## Hg2Mg2Se3S (Fmm2)
DFT (PBEsol) results
remark: doubtful
ε_s: 13.7

## SnGe2N4 (P21/m)
DFT (PBEsol) results
remark: doubtful
ε_s: 13.1

## AlGaSe3 (Cc)
DFT (PBEsol) results
ε_s: 10.9

## AlGa2BP4 (Cm)
DFT (PBEsol) results
remark: doubtful
ε_s: 12.0

## InGaAl2N4 (Pm)
DFT (PBEsol) results
ε_s: 10.2

## Ti4N4SO (Cm)
DFT (PBE) results
ε_s: 13.4

## B3As2N (Cmc21)
DFT (PBEsol) results
ε_s: 10.4

## SnMg4SiO8 (F-43m)
r2SCAN+D3(BJ)-ATM results
ε_s: 9.0

## Al5P2As3 (I-4m2)
DFT (PBEsol) results
ε_s: 11.1

## half-Heusler PtTiGe
r2SCAN meta-GGA results
remark: doubtful
ε_s: 22.5

## ZnCdMgO3 (Cm)
DFT (PBEsol) results
remark: doubtful
ε_s: 9.5

## Na4MgTe2Br2 (I4/mmm)
DFT-LDA results
remark: doubtful
ε_s: 15.6

## Cu2InAlO4 (C2/m)
DFT (PBE) results
remark: doubtful
ε_s: 9.5

## Mg2GeSiN4 (Pc)
DFT (PBEsol) results
ε_s: 8.9

## W2ZnCdO8 (P2)
DFT (PBE) results
ε_s: 19.5

## Ti2N2O (Cmc21)
DFT (PBE) results
ε_s: 12.0